Computed values

| crystal | system | functional | remark | net Co growth per cycle (400 °C) [atoms/nm²] |
|---|---|---|---|---|
| (0001)-oriented Co coated with Co by thermal ALD (CoCp(CO)2, then H2O2) | doses: 10 Pa for 2 s then 100 Pa for 10 s, with 5 s purges | a mean-field microkinetic model on optB88-vdW//rev-vdW-DF2 (worse than guessing on published processes) | this model missed its lab check; the model has no sink for the precursor's carbon, so any that stays limits growth; self-limited growth | 4.1 |